DFT results

## α-GeTe, point defect Crᵢ
HSE06 hybrid DFT results
remark: a lower state may be missing; a further charge may be stable; a charge may not be stable; this method missed its lab check
highest stable charge: 2 e

## a free-standing (101) film of 6 cation layers cut from rutile (P42/mnm) TiO2, 2×1 cell, with 2 × (O replaced by 2 F) on each face per 50 Å² cell
r2SCAN on r2SCAN+rVV10 geometries results
remark: not checked against measurements
surface energy (mean of both faces, relative to the crystal and free HF and H2O at 0 K): -0.09 J/m2
energy change from the bare film (per O replaced by 2 F, taking up HF and giving off H2O, negative if favorable): -2.065 eV
magnitude of the difference between its faces' vacuum levels: 0.00 eV

## low-cristobalite SiO₂ (101) facet terminated by single silanols at 4.9/nm², C atom (in C4H12N2Si; bonded to 3 H and N; one of 3 alike) of the adsorbed product of the step O-SiH(NMe2)2* + H → O-SiH(NMe2)(NMeCH2)* + H2 (earlier: SiH(NMe2)3 binds at O-H and loses NMe2 as HNMe2), areal coverage of 0.61 per square nanometer
HSE06 ΔSCF on r2SCAN+rVV10 geometries results
remark: its lab check passed, but had no case like this; the product may have lower forms
core-level C 1s binding energy (from the vacuum level of the adsorbate-free surface, calibrated to one measured line): 291.27 eV

## the reaction SiHCl2* → SiHCl* + Cl* on Mo/Si-terminated tetragonal MoSi2(110)
r2SCAN+rVV10//rev-vdW-DF2 results
remark: the same calculation in rev-vdW-DF2 missed its lab check
activation barrier from the adsorbed reactant: 0.10 eV